Simulation summary

Within r2SCAN-L, Sr₂Y₂AgAuSe₆ [Amm2, orthorhombic] is found to have a hole mass (harmonic mean over directions) of 0.479 m_e and an energy of mixing from SrYAgSe3 and SrYAuSe3 in the Cmcm structure of -0.538 meV/atom.
ScLa2Ga3 [P4/mmm] was studied in PET-OMat-S (machine-learned potential), where its shear modulus (Hill average) equals 24.27 GPa, its Young's modulus (Hill average) equals 63.88 GPa, its elastic constant C11 equals 66.32 GPa, its elastic constant C12 equals 53.45 GPa, its elastic constant C13 equals 48.49 GPa and its elastic constant C33 equals 91.47 GPa.
Zr₄CdGa [I422, tetragonal] was studied in rev-vdW-DF2, where its density of states within about 0.2 eV of the Fermi level equals 1.134 states/eV per atom.
Within AM05, Ca₂HfSnO₆ [C2/m, monoclinic] is found to have an energy of formation of -2.82 eV per atom.
ordered BeZnS₁.₂₅Se₀.₇₅ [P3m1, trigonal] was studied in r2SCAN meta-GGA (remark: without LO-TO splitting), where its top optical phonon equals 621 cm⁻¹.
AlB4N5 [I-4m2] (+2% uniaxial strain along [110]) was studied in r2SCAN meta-GGA, where its energy relative to the unstrained cell equals 4.371 meV/atom and its uniaxial stress, positive in tension equals 10.97 GPa.
zinc blende ZnSe [F4̄3m, cubic] (+3% uniaxial strain along [001], other dimensions held) was studied in GW (G₀W₀@HSE06), where its calculated smallest direct gap equals 2.741 eV. As measured, unstrained ZnSe (F-43m) has a band gap of 2.7 eV (bulk).
Within r2SCANh, SrZnOTe [P6₃mc, hexagonal] is found to have a calculated band gap of 3.03 eV.
Within r2SCANh, PdP₂O₆ [Pmna, orthorhombic] (+3% uniaxial strain along [100]) is found to have a calculated band gap of 3.20 eV.
TiZrSnC [P6̄m2, hexagonal] was studied in r2SCAN meta-GGA, where its resistivity from phonons at 300 K (in the basal plane) equals 13.94 μΩ cm, its resistivity from phonons at 300 K (along c) equals 53.08 μΩ cm, its electron-phonon coupling constant λ equals 0.331 and its electrons' mean free path at 300 K equals 8.120 nm.
ordered Cs₀.₅RbNa₁.₅As [R3̄m, rhombohedral] was studied in HSE06 hybrid DFT, where its volume equals 38.5 Å³ per atom.
Mg₃ZrAg₄ [P4/mmm, tetragonal] was studied in MACE-MPA-0 (machine-learned potential), where its volume equals 19.4 Å³ per atom.
TaFeIrZn [F4̄3m, cubic] was studied in MS-B86bl, where its energy of formation equals -0.36 eV per atom.
ordered Mg₀.₆Zn₀.₂Cd₀.₂ [Imm2, orthorhombic] (at 0.5 GPa) was studied in DFT (PBEsol), where its lowest optical phonon at the zone centre (negative if imaginary) equals 50.85 cm⁻¹.
Within DFT (PBEsol), InAlO₃ [Pmn2₁, orthorhombic] (remark: without LO-TO splitting) is found to have a top optical phonon of 1048 cm⁻¹.
Ir₂CuZn [P4mm, tetragonal] (-1.5% uniaxial strain along [100]) was studied in HSE06 hybrid DFT, where its volume equals 13.5 Å³ per atom.
Within DFT (PBEsol), Hf3C2F [P-3m1] is found to have a density of states within about 0.2 eV of the Fermi level of 0.333 states/eV per atom, a shear modulus (Hill average) of 59.34 GPa, a Young's modulus (Hill average) of 157.8 GPa, an elastic constant C11 of 323.1 GPa, an elastic constant C12 of 131.1 GPa and an elastic constant C13 of 93.84 GPa.
ZrZn₇ [Fm3̄m, cubic] was studied in HSEsol, where its density of states within about 0.2 eV of the Fermi level equals 0.402 states/eV per atom.
cubic Ca₂Si was studied in HSE06 hybrid DFT, where its calculated band gap equals 1.04 eV. In experiments on Ca2Si (Pnma), the band gap is 0.9 eV (298 K, from conductivity slope or optical absorption edge, not stated which).
Within RPA@r2SCAN, GaAsO₄ [I4₁/amd, tetragonal] is found to have an energy of formation of -1.56 eV per atom. In experiments on GaAsO4 (P3121), the formation enthalpy is -240.6 kcal/mol (298 K).
Hf₃Te₅Se [R3, rhombohedral] was studied in rVV10, where its volume equals 30.6 Å³ per atom.
ScZnIn₂ [P4/mmm, tetragonal] was studied in WC, where its bulk modulus equals 79 GPa.
Within SevenNet-l3i5 (machine-learned potential), Sr₆AlFeO₂ [Fm3̄m, cubic] is found to have a volume of 28.4 Å³ per atom.
Within DD-RSH-CAM, InGeS₃ [P3̄1m, trigonal] is found to have a calculated band gap of 2.22 eV.